## AlMe3 adsorbed on α-cristobalite SiO2(101) with 4.9 Cl per nm², coverage 0.61 per nm², reacted: split into AlC2H6Cl (with Cl from the surface, unbound) and CH3 (on Si), 1 Al-C bond opened
rev-vdW-DF2//r²SCAN+rVV10 results
remark: not checked against measurements; counts from the monomer, though the vapour can be largely dimers; other products may be lower
reactive adsorption energy relative to the gas-phase molecule (negative = exothermic): -1.39 eV

## polar Pca2₁ ZrO2 with cation-site Y and anion-site F fractions of 3.12% and 1.56% respectively, stress-free, one quasi-random Zr31YO63F cell, uniform polarization reversal through the tetragonal structure
HSE06 on r²SCAN+rVV10 geometries results
remark: not checked against measurements
switching barrier E_b: 40.4 meV per formula unit

## isolated neutral F–Ne atom pair, lowest electronic state found, relative to the separate atoms
scalar-relativistic ωB97M-V results
remark: not checked against measurements
interaction energy at a separation of 1.3 Å: 5.922 eV
interaction energy at a separation of 1.4 Å: 3.651 eV
interaction energy at a separation of 1.5 Å: 2.246 eV
interaction energy at a separation of 1.6 Å: 1.377 eV
interaction energy at a separation of 1.8 Å: 0.507 eV
interaction energy at a separation of 2 Å: 0.175 eV

## aqueous complexation of [Ru(H2O)6]³⁺ with the dianion C2H2O2S²⁻ yielding [Ru(C2H2O2S)(H2O)4]⁺ plus 2 H2O, ligand, in any protonation state: thioglycolate
r²SCAN-D4/SMD//B3LYP-D4 with no outer waters results
remark: the same calculation in ωB97M-V/SMD missed its lab check; the method's mean absolute error on like measurements is 8.8 log units
log10 K_assoc at T = 25 °C: 53.6

## the gas-phase reaction cyclo[C(CH3)(SiH3)CHCHCHCH] → cyclo[CH(CH3)CHCHCHCH] + SiH2
ωB97M-V results
absolute value of the TS imaginary frequency: 1139 cm-1
Si-H bond length in the transition state (breaking bond): 1.512 Å
Si-C bond length in the transition state (breaking bond): 2.382 Å
TS C···H distance (bond formation): 1.532 Å

## a-InGaZnO (In:Ga:Zn = 4:1:1), O atom (bonded to 3 In and 1 Ga; 2.25 Å from the defect) at interstitial H (charge -1; as H on metal; nearest metals In at 1.7 Å, In at 2.1 Å, In at 3.1 Å, Ga at 3.2 Å and Ga at 3.4 Å)
LAK on r²SCAN geometries results
remark: such values missed their lab check; a learned potential made the glass; usually not the lowest form at this charge
¹⁷O quadrupole coupling constant (C_Q): 1.92 MHz

## Ni3 cluster adsorbed on monolayer WSe2, lowest form found, unreacted with the surface
r²SCAN+rVV10 results
remark: this method missed its lab check; rests on an intact structure that is metastable against reacting with the surface; the flat form isn't level
cluster binding energy per atom vs. separated adatoms on the surface (positive = bound): 0.14 eV
formation energy per atom with respect to bulk metal: 2.11 eV
E_bind per atom, free-atom reference (positive = stable): 2.73 eV

## N vacancy close to the GaN(0001)/Al2O3 interface, 1.5 Å into the GaN from interface 1, the Ga face, (0001), of GaN against Al2O3, at a site bonded to 4 Ga
HSE results
remark: one site in one model; the defect moves or rebonds away from this site
net spin moment, q = +3: 0.00 μB
shortest Ga-Ga distance across the vacancy in charge state +3: 3.04 Å

## CH2NH2* dissociation into CH2* and NH2* on the Co/Si-terminated CoSi(100) surface
optB88-vdW//rev-vdW-DF2 results
remark: not checked against measurements
reaction energy with each species adsorbed separately: -0.34 eV

## gas-phase reaction HfF4(NHMe2) → HfF4 + HNMe2
ωB97M(2)//PBE0-D3(BJ) results
remark: not checked against measurements
BDE_298: 119.9 kJ mol⁻¹

## clean AlN(10-10) surface, S atom (bonded to H and C, and to Al of the surface) of intact adsorbed EtSH, coverage 1.08 per nm²
r²SCAN ΔSCF on r²SCAN+rVV10 geometries results
remark: not checked against measurements; at best metastable, as a reacted form is lower
binding-energy shift ΔE_b of the S 2p3/2 photoelectron peak from that of S bound to H and C in gas-phase EtSH: 0.23 eV
initial-state part of the S 2p3/2 shift (relative to S bonded to H and C in gaseous EtSH): 1.93 eV
final-state (screening) part of the S 2p3/2 shift (relative to S bonded to H and C in gaseous EtSH): -1.70 eV

## 3C-silicon carbide (#216), Mg interstitial, charge +2, no free-carrier scattering, 1e20 defects/cm³
HSE06 (partly with r²SCAN force constants) + T-matrix and Boltzmann transport results
remark: the same calculation in r2SCAN missed its lab check on dopants that give free carriers; the defect's scattering is probably a little low
mean phonon-defect scattering rate τ⁻¹ at a frequency of 2 THz: 0.14 ns⁻¹
mean phonon-defect scattering rate τ⁻¹ at a frequency of 3 THz: 0.84 ns⁻¹
mean phonon-defect scattering rate τ⁻¹ at a frequency of 4 THz: 3.2 ns⁻¹
mean phonon-defect scattering rate τ⁻¹ at a frequency of 6 THz: 24 ns⁻¹
mean phonon-defect scattering rate τ⁻¹ at a frequency of 8 THz: 120 ns⁻¹
mean phonon-defect scattering rate τ⁻¹ at a frequency of 12 THz: 220 ns⁻¹

## titanium disilicide (#63), O_i diffusion, in the slowest direction, along [010]
r²SCAN + harmonic transition-state theory results
remark: not checked against measurements; most of the impurity would be trapped at vacancies, so a measured diffusivity would be lower; reaching this path from the most stable site may cost more
log10 diffusivity (m²/s, T = 100 °C): -20.7
log10 diffusivity (m²/s, T = 400 °C): -14.0
log10 diffusivity (m²/s, T = 800 °C): -11.0
diffusion E_a (local Arrhenius slope, 400 °C): 1.09 eV
log10 D_0 (D_0 in m²/s, T = 400 °C): -5.9

## aqueous cleavage of the Si-O bond of SiH2(SiH3)-OH (a cluster model of silicon) by F⁻, 3 further explicit waters, etchant at 1 mol/L, associative path
PBE0-D3(BJ)/SMD//B3LYP-D4 results
remark: this method missed its lab check; no saddle was found, so a constrained structure stands in for it
ΔG‡(TS1) vs. separated reactants (Si–F formation, 25 °C): 47.6 kJ mol⁻¹
free energy of the second transition state (Si–O bond breaking and hydrogen transfer) with respect to the isolated reactants at 25 °C: 81.2 kJ mol⁻¹

## otherwise H-covered GaN(000-1), reaction C2H5* → C2H5(g) (desorption of a radical) at a surface N atom, H on three top atoms in four, a neighbouring N bears H, 1.05 nm² cell
RPBE//r²SCAN+rVV10 results
remark: not checked against measurements
calculated desorption energy: 2.92 eV

## clean Si(001)-2×1, with its top layer of Ge, reaction Bi (second layer) + Ge (top layer) → Bi (top layer) + Ge (second layer) (direct exchange between the top two layers; the two bonded atoms swap places directly, with no adatom or vacancy to help), 2.36 nm² cell
rev-vdW-DF2//r²SCAN+rVV10 results
remark: not checked against measurements
reaction energy, E(products) − E(reactants): -0.98 eV